## Si in Fd-3m, no. 227, iron interstitial at the 90° Shockley partial, Burgers vector 1/6⟨112⟩, line along ⟨110⟩, glide plane (111), core structure: glide set, with the double-period reconstruction, one defect per 15.4 Å of line
r2SCAN results
remark: this method missed its lab check
defect–dislocation binding energy for q = +1, positive for attraction: 0.20 eV
defect–dislocation binding energy for q = 0, positive for attraction: 0.22 eV